Simulation summary

With r²SCAN, we obtain for iodine incorporated on the tellurium sublattice in Fr2ZnTe2 in C2/c, #15 (substitution level 1/12) (remark: doubtful) a substitutional energy of 0.65 eV.
With LDA, we obtain for Zn3Ga2Sn3N8 in P-4, #81 a K_0 of 165 GPa.
With optB88-vdW, we obtain for Ru2Al3(1 1 0) in I4/mmm, #139 (4.3 Å thick) a vacuum work function of 4.84 eV.
Calculations on a neutral Gd-on-Pd antisite in GdPd2O4 in I41/a (28-atom cell) with r²SCAN yield a N(E) within ~0.4 eV of E_F of 0.431 states/eV per atom, a spin polarization around the Fermi energy of 17.87 %, a net magnetic moment of the simulation cell (spin only) of 33.71 μ_B and a maximum site-projected spin moment of 6.917 μ_B.
Calculations on a neutral indium vacancy (site 2 of 8) in In8N5P3 in Pm, #6 (supercell size: 32 atoms, reference: pure elements) with WC (remark: doubtful: it includes the strain energy of another functional's geometry) yield a formation enthalpy of 2.59 eV.
Calculations on a neutral aluminum vacancy (4-fold site) in Y2Pt4Al3Ge in P-4m2, #115 (supercell size: 30 atoms, reference: pure elements) with r²SCAN yield a formation enthalpy of 1.91 eV.
Calculations on the (010) surface of Na2PtS2 in Immm (13.2 Å film) with LDA yield a computed band gap of 0.45 eV.
With PET-OMat-S (machine-learned potential), we obtain for TaSiP in P4/nmm a Hill shear modulus of 116.2 GPa, a polycrystalline Young's modulus (Hill) of 285.4 GPa, an elastic stiffness constant C11 of 292.1 GPa, an elastic stiffness constant C12 of 126.1 GPa, an elastic stiffness constant C13 of 86.27 GPa and an elastic stiffness constant C33 of 402.5 GPa.
With rVV10, we obtain for Mg2VI6 in C2/m, #12 a K_0 of 21 GPa.
Calculations on Y6C2N(0 1 0) in C2/m, #12 (3.5 Å thick) with HSE06 yield a vacuum work function of 2.79 eV.
With PET-MAD-S 1.6 (machine-learned potential), we obtain for Mg2ZrAgAuGa2 in P2/m an E_f of -0.39 eV atom⁻¹.
With r²SCAN, we obtain for As substituting for Bi in NaMnBi in P4/nmm (1 in 8) a net magnetic moment of the simulation cell (spin only) of 0.000 μ_B and a maximum site-projected spin moment of 4.359 μ_B.
Calculations on the (001) surface of AuBiAs in P213 (13.1 Å film) with r²SCAN yield a N(E) within ~0.2 eV of E_F of 0.361 states/eV per atom.
With HSE06, we obtain for Hf2Rh2Au(1 0 0) in P4/mbm, #127 (11.0 Å thick) a vacuum work function of 3.69 eV.
With r²SCAN, we obtain for Nb2PdSi2(1 0 0) in P4/mbm, #127 (9.6 Å thick) a N(E) within ~0.2 eV of E_F of 0.746 states/eV per atom.
Calculations on Zr4MnRh3 in P4/mmm with HSE06 (remark: doubtful: it includes the strain energy of another functional's geometry) yield an E_f of -0.59 eV atom⁻¹.
With optB88-vdW, we obtain for silver incorporated on the magnesium sublattice (next to 3 Mg, 1 Pd and 3 Rh) in Mg6Rh2Pd in P-3m1, #164 (substitution level 1/24) (remark: doubtful: it includes the strain energy of another functional's geometry) a substitutional energy of 0.45 eV.
With r²SCAN, we obtain for CsMg4As3 in P4/mmm, #123 an atomic volume of 27.0 Å3/atom.
With SevenNet-l3i5 (machine-learned potential), we obtain for Pb4SnTe5 in Immm, #71 a lowest optical-branch frequency at the BZ center (negative for an imaginary mode) of -33.18 cm⁻¹.
With PBEsol, we obtain for iodine incorporated on the tellurium sublattice (site 3 of 3) in Cu2SiTe3 in Cc, #9 (substitution level 1/18) a substitutional energy of 0.57 eV.
Calculations on Ru2IrSi3 in P4/mmm, #123 with HSE06 (remark: doubtful: it includes the strain energy of another functional's geometry) yield an E_f of -0.66 eV atom⁻¹.
Calculations on Fe substituting for Pt in fluorite-type PtAl2 in Fm-3m (1 in 16) with r2SCAN+rVV10 yield a substitutional energy of 3.16 eV.
With N12-SX, we obtain for the (11-20) surface of Na2CdSTe in P3m1 (11.4 Å film) an IP of 5.02 eV.
Calculations on CoPd3Ni3 in R3m with PBEsol yield an atomic volume of 12.4 Å3/atom.